CrAlGe (Fdd2)
functional: r²SCAN
permittivity at 633 nm (ε1): 12
permittivity at 633 nm (ε2): 18

CaHfZn$_{17}$ (R3m, #160)
functional: r²SCAN
permittivity at 633 nm (ε1): -2.8
permittivity at 633 nm (ε2): 28

BiMnSe$_2$ (R$\bar{3}$m, #166)
functional: r²SCAN+rVV10
permittivity at 633 nm (ε1): 1.3
permittivity at 633 nm (ε2): 11

Co2ZnGe (Fm-3m)
functional: r²SCAN
permittivity at 633 nm (ε1): 2.6
permittivity at 633 nm (ε2): 18

Ba$_2$Cu$_2$Al$_3$ (C2/m, #12)
functional: r²SCAN
permittivity at 633 nm (ε1): 0.12
permittivity at 633 nm (ε2): 18

Ba$_3$Pt$_4$Ga$_2$ (C2/m, #12)
functional: r²SCAN
permittivity at 633 nm (ε1): 2.7
permittivity at 633 nm (ε2): 14

V$_8$Pt (I4/mmm, #139)
functional: r²SCAN
permittivity at 633 nm (ε1): -4.8
permittivity at 633 nm (ε2): 25

V$_3$Cr$_2$ (I4/mmm, #139)
functional: r²SCAN
permittivity at 633 nm (ε1): 7.3
permittivity at 633 nm (ε2): 30

CaTa2Ru3 (P4/mmm)
functional: r²SCAN
permittivity at 633 nm (ε1): 11
permittivity at 633 nm (ε2): 23

NpAm$_2$O$_6$ (P$\bar{3}$m1, #164)
functional: r²SCAN+U
permittivity at 633 nm (ε1): 3.0
permittivity at 633 nm (ε2): 1.5

Ca6Pt5 (Immm)
functional: r²SCAN
permittivity at 633 nm (ε1): -12
permittivity at 633 nm (ε2): 16

Ac2Rh (R-3m)
functional: r²SCAN+rVV10
permittivity at 633 nm (ε1): -0.67
permittivity at 633 nm (ε2): 18